With rSCAN, we obtain for La₂NP (P4/nmm) (remark: doubtful: it includes the strain energy of another functional's geometry) an enthalpy of formation of -1.6 eV per atom.
With DFT-r2SCAN, we obtain for In₄Rb₄Po₃Te (Cm) an enthalpy of formation of -0.7 eV per atom.
Calculations on InAs (P-6m2) with DFT-HSE06 yield an enthalpy of formation of 0.3 eV per atom. As measured, InAs (zincblende, F-43m) has a formation enthalpy of -57.7 kJ/mol (300 K).
With DFT-PBEsol, we obtain for Ge₄SnS₂Se₃ (R-3m) an enthalpy of formation of -0.3 eV per atom.
With MACE-MPA-0 (machine-learned potential), we obtain for Ga₂AlLaO₆ (R-3) an enthalpy of formation of -2.7 eV per atom.
With BLYP, we obtain for K2SiS3 (C2/m) (remark: doubtful: it includes the strain energy of another functional's geometry) an enthalpy of formation of -1.2 eV per atom.
With PET-OMat-S (machine-learned potential), we obtain for Ir₂CrMn (P2/m) an enthalpy of formation of -0.2 eV per atom.
Calculations on CdPt₂Sc (Fm-3m) with WC (remark: doubtful: it includes the strain energy of another functional's geometry) yield an enthalpy of formation of -0.8 eV per atom.
Calculations on FePt2Ni (Pmmm) with rVV10 yield an enthalpy of formation of -0.2 eV per atom.
Calculations on Ru₃Ti₅ (P4/mmm) with r2SCAN-L yield an enthalpy of formation of -0.6 eV per atom.
With MACE-MPA-0+D3(BJ) (machine-learned potential), we obtain for Sc₂STe₂ (Cm) an enthalpy of formation of -1.3 eV per atom.
With MACE-MPA-0 (machine-learned potential), we obtain for Cu₂AgAsS₄ (Pmn2₁) an enthalpy of formation of -0.2 eV per atom.
Calculations on CuPt₅Si (P4/mmm) with DFT-PBEsol yield an enthalpy of formation of -0.3 eV per atom.
With DFT (LDA), we obtain for Zn₃Pd₂Ce (P6/mmm) (remark: doubtful: it includes the strain energy of another functional's geometry) an enthalpy of formation of -0.5 eV per atom.
Calculations on Cu₂BaSi (Pmmn) with DFT-PBEsol yield an enthalpy of formation of -0.3 eV per atom.
Calculations on BaSbO3 (C2/m) with DFT (LDA) (remark: doubtful: it includes the strain energy of another functional's geometry) yield an enthalpy of formation of -2.4 eV per atom.
With DFT-r2SCAN, we obtain for AuSr₂O₂I (R-3m) an enthalpy of formation of -2.2 eV per atom.
With PET-MAD-S 1.6 (machine-learned potential), we obtain for RuBaPF (P4/nmm) an enthalpy of formation of -2.3 eV per atom.
With r2SCAN+rVV10, we obtain for BiSnPd₂Au (P3m1) an enthalpy of formation of 0.0 eV per atom.
Calculations on In2Sn7 (P-31m) with rSCAN (remark: doubtful: it includes the strain energy of another functional's geometry) yield an enthalpy of formation of 0.2 eV per atom.
Calculations on Cu₂BeGeSe₄ (I-42m) with DFT (LDA) (remark: doubtful: it includes the strain energy of another functional's geometry) yield an enthalpy of formation of -0.3 eV per atom.
Calculations on ZnCd₃S₃Te (P3m1) with DFT-PBEsol (remark: doubtful: it includes the strain energy of another functional's geometry) yield an enthalpy of formation of -0.5 eV per atom.
Calculations on NiCoTi₆ (P-6m2) with DFT (LDA) (remark: doubtful: it includes the strain energy of another functional's geometry) yield an enthalpy of formation of 0.0 eV per atom.
Calculations on SnAg₂PbS₄ (I222) (I222 polymorph 1 as the starting model) with vdW-DF-C09 (remark: doubtful: it includes the strain energy of another functional's geometry) yield an enthalpy of formation of -0.4 eV per atom.
With DFT-PBEsol, we obtain for Ir₂MgN₆ (Cmmm) an enthalpy of formation of 0.9 eV per atom.
With DFT-r2SCAN, we obtain for PbAlFe₁₄ (Cmmm) an enthalpy of formation of 0.1 eV per atom.
With PET-OMat-S (machine-learned potential), we obtain for Sn₈AgNi (C222) an enthalpy of formation of 0.0 eV per atom.
Calculations on V₂Ag₂MgBaO₈ (P-3) with TM (remark: doubtful: it includes the strain energy of another functional's geometry) yield an enthalpy of formation of -2.2 eV per atom.
Calculations on Ni₂TiLaGe₂ (P-3m1) with DFT-HSE06 (remark: doubtful: it includes the strain energy of another functional's geometry) yield an enthalpy of formation of -0.8 eV per atom.
Calculations on CH6F6N3P (R-3m) with rVV10 yield an enthalpy of formation of -1.4 eV per atom.
Calculations on Y₂CaO₄ (Fd-3m) with MACE-MPA-0+D3(BJ) (machine-learned potential) yield an enthalpy of formation of -3.6 eV per atom.
Calculations on CuPt₅P (P4/mmm) with PET-OMat-S (machine-learned potential) yield an enthalpy of formation of -0.3 eV per atom.